DFT results

Calculations on Zr2VWCo2Si4 (C222) with r2SCAN+rVV10 yield a formation enthalpy of -0.48 eV/atom.
Calculations on Pb₆SiO₈ (F4̄3m) with MACE-MPA-0+D3(BJ) (machine-learned potential) yield a cell volume per atom of 20.1 Å³ per atom.
Calculations on Pd₂Si (Immm) with PET-OMat-S (machine-learned potential) (remark: without LO-TO splitting) yield a highest optical phonon frequency at Γ of 308 1/cm.
Calculations on Rb2PoI6 (I4/m) with PBEsol yield a cell volume per atom of 43.1 Å³ per atom.
Calculations on D019 Fe₃Ga (-0.8% uniaxial deformation along [0001]) with r²SCAN yield a calculated E_g of 0.00 eV.
With r²SCAN, we obtain for GaAlSe₃ (R32) a Debye temperature (elastic) of 303.1 K.
Calculations on Cs₂TeS₂ (Cmc2₁) with HSE06 yield a calculated E_g of 2.16 eV.
Calculations on Ba3HfSnPbO9 (P3m1) with LDA (remark: doubtful: it includes the strain energy of another functional's geometry) yield a formation enthalpy of -2.85 eV/atom.
With sX-LDA, we obtain for Sn4S7Se (R3m) (at 1.5 GPa) a calculated E_g of 1.36 eV.
With MACE-MPA-0 (machine-learned potential), we obtain for CaSeO₄ (I4̄) (remark: doubtful: it relaxed to a cell whose proportions differ from the given one's by over 8%; without LO-TO splitting) a highest optical phonon frequency at Γ of 824 1/cm.
With SevenNet-0+D3(BJ) (machine-learned potential), we obtain for ZrP2O6F2 (P-3m1) (remark: without LO-TO splitting) a highest optical phonon frequency at Γ of 1086 1/cm.
With HSE06, we obtain for HfAu₄Al (Cmmm) a cell volume per atom of 17.4 Å³ per atom.
With PBEsol, we obtain for CaNiRuGe₂ (I4̄m2) a cell volume per atom of 16.8 Å³ per atom.
Calculations on Sr₃TiAl₂O₉ (P3̄m1) (-1% equibiaxial strain in (0001)) with r²SCAN (remark: without LO-TO splitting) yield a highest optical phonon frequency at Γ of 777 1/cm.
Calculations on ZrTeHBr (R3m) (on the lattice of ZrTeHI) with r2SCAN+D3(BJ) yield a calculated E_g (direct) of 2.015 eV.
With rVV10, we obtain for MnCo₂In₃ (P4/mmm) a density of states within about 0.4 eV of the Fermi energy of 0.740 states/eV per atom, a spin polarization around the Fermi energy of -9.73 % and a largest on-site spin moment of 2.855 Bohr magnetons.